Calculated properties

[DFT-LDA] tetragonal NiCoPd2Ge2 (P-4m2) (remark: doubtful: it includes the strain energy of another functional's geometry): formation energy referenced to the P4/nmm phases of PdNiGe and PdCoGe = -17.52 meV atom⁻¹